Calculated properties

According to r2SCAN+rVV10, Rb$_3$GeCl$_7$ (space group P4/mbm) has a conduction-band density-of-states effective mass of 1.6 m₀, an effective density of states at the conduction band edge at 300 K of 5.1e+19 per cm³, an energy separation to the next conduction band of 0.05 eV, an effective mass of holes of 9.5 m₀, a density of states effective mass of holes of 20 m₀ and a N$_v$ at 300 K of 2.2e+21 per cm³.
According to r2SCAN, Ag$_2$GeO$_4$ (space group Fddd) has a conduction-band density-of-states effective mass of 4.0 m₀, an effective density of states at the conduction band edge at 300 K of 2e+20 per cm³, an energy separation to the next conduction band of the same spin of 0.50 eV, an effective mass of holes of 2.0 m₀, a density of states effective mass of holes of 9.6 m₀ and a N$_v$ at 300 K of 7.5e+20 per cm³.
At the r2SCAN+rVV10 level, CsRb$_2$ZrCl$_8$ (space group P2/m) shows a conduction-band density-of-states effective mass of 4.5 m₀, an effective density of states at the conduction band edge at 300 K of 2.4e+20 per cm³, an energy separation to the next conduction band of the same spin of 2.06 eV, an effective mass of holes of 0.31 m₀, a density of states effective mass of holes of 4.2 m₀ and a N$_v$ at 300 K of 2.2e+20 per cm³.
At the r2SCAN level, Th2(CN2)N2 (space group I4/mmm) shows a conduction-band density-of-states effective mass of 0.79 m₀, an effective density of states at the conduction band edge at 300 K of 1.8e+19 per cm³, an energy separation to the next conduction band of 1.19 eV, an effective mass of holes of 1.0 m₀, a density of states effective mass of holes of 2.9 m₀ and a N$_v$ at 300 K of 1.3e+20 per cm³.
At the r2SCAN level, α-Al$_2$O$_3$ shows a conduction-band density-of-states effective mass of 0.40 m₀, an effective density of states at the conduction band edge at 300 K of 6.3e+18 per cm³, an energy separation to the next conduction band of 2.91 eV, an effective mass of holes of 3.4 m₀, a density of states effective mass of holes of 5.6 m₀ and a N$_v$ at 300 K of 3.3e+20 per cm³.
According to r2SCAN, CaMgF$_4$ (space group Cmc2$_1$) has a conduction-band density-of-states effective mass of 0.65 m₀, an effective density of states at the conduction band edge at 300 K of 1.3e+19 per cm³, an energy separation to the next conduction band of 1.61 eV, an effective mass of holes of 9.5 m₀, a density of states effective mass of holes of 16 m₀ and a N$_v$ at 300 K of 1.6e+21 per cm³.
At the r2SCAN+rVV10 level, Cs$_3$GaS$_3$ (space group C2/m) shows a conduction-band density-of-states effective mass of 0.37 m₀, an effective density of states at the conduction band edge at 300 K of 5.6e+18 per cm³, an energy separation to the next conduction band of 0.49 eV, an effective mass of holes of 7.5 m₀, a density of states effective mass of holes of 5.9 m₀ and a N$_v$ at 300 K of 3.6e+20 per cm³.
According to r2SCAN, Mg$_2$Al$_4$Si$_5$O$_{18}$ (space group P1) has a conduction-band density-of-states effective mass of 0.51 m₀, an effective density of states at the conduction band edge at 300 K of 9.1e+18 per cm³, an energy separation to the next conduction band of 1.69 eV, an effective mass of holes of 5.6 m₀, a density of states effective mass of holes of 6.5 m₀ and a N$_v$ at 300 K of 4.1e+20 per cm³.
At the r2SCAN+U level, CdNiF4 (space group Cmmm) shows a conduction-band density-of-states effective mass of 0.49 m₀, an effective density of states at the conduction band edge at 300 K of 8.6e+18 per cm³, an energy separation to the next conduction band of the same spin of 1.25 eV, an effective mass of holes of 1.9 m₀, a density of states effective mass of holes of 1.9 m₀ and a N$_v$ at 300 K of 6.7e+19 per cm³.
At the r2SCAN+rVV10 level, UO$_2$(H$_2$PO$_2$)$_2$·H$_2$O (space group P2$_1$/c) shows a conduction-band density-of-states effective mass of 49 m₀, an effective density of states at the conduction band edge at 300 K of 8.6e+21 per cm³, an energy separation to the next conduction band of 0.00 eV, an effective mass of holes of 4.5 m₀, a density of states effective mass of holes of 3.6 m₀ and a N$_v$ at 300 K of 1.7e+20 per cm³.
At the r2SCAN+U level, FeGeSbO$_6$ (space group P4$_2$nm) shows a conduction-band density-of-states effective mass of 9.3 m₀, an effective density of states at the conduction band edge at 300 K of 7.1e+20 per cm³, an energy separation to the next conduction band of the same spin of 0.03 eV, an effective mass of holes of 1.7 m₀, a density of states effective mass of holes of 1.6 m₀ and a N$_v$ at 300 K of 5e+19 per cm³.
According to r2SCAN+U, Ca2CrTaO6 (space group C2/m) has a conduction-band density-of-states effective mass of 0.96 m₀, an effective density of states at the conduction band edge at 300 K of 2.4e+19 per cm³, an energy separation to the next conduction band of the same spin of 0.13 eV, an effective mass of holes of 4.3 m₀, a density of states effective mass of holes of 6.2 m₀ and a N$_v$ at 300 K of 3.9e+20 per cm³.
At the r2SCAN level, Tl$_3$BO$_3$ (space group P6$_3$/m) shows a conduction-band density-of-states effective mass of 0.39 m₀, an effective density of states at the conduction band edge at 300 K of 6.1e+18 per cm³, an energy separation to the next conduction band of 0.19 eV, an effective mass of holes of 1.3 m₀, a density of states effective mass of holes of 2.7 m₀ and a N$_v$ at 300 K of 1.1e+20 per cm³.
At the r2SCAN level, Na$_2$BaAl$_4$Si$_4$O$_{16}$ (space group Iba2) shows a conduction-band density-of-states effective mass of 0.48 m₀, an effective density of states at the conduction band edge at 300 K of 8.4e+18 per cm³, an energy separation to the next conduction band of 1.85 eV, an effective mass of holes of 11 m₀, a density of states effective mass of holes of 8.7 m₀ and a N$_v$ at 300 K of 6.4e+20 per cm³.
At the r2SCAN+U+rVV10 level, CoF$_2$·2H$_2$O (space group P$\bar{1}$) shows a conduction-band density-of-states effective mass of 47 m₀, an effective density of states at the conduction band edge at 300 K of 8.1e+21 per cm³, an energy separation to the next conduction band of the same spin of 0.61 eV, a density of states effective mass of holes of 31 m₀, a N$_v$ at 300 K of 4.4e+21 per cm³ and an E(VB) − E(VB−1) in the spin channel of the valence-band maximum of 0.11 eV.
According to r2SCAN, Na$_2$YPuO$_4$ (space group P2/m) has a conduction-band density-of-states effective mass of 10 m₀, an effective density of states at the conduction band edge at 300 K of 8.4e+20 per cm³, an energy separation to the next conduction band of the same spin of 0.15 eV, an effective mass of holes of 44 m₀, a density of states effective mass of holes of 16 m₀ and a N$_v$ at 300 K of 1.6e+21 per cm³.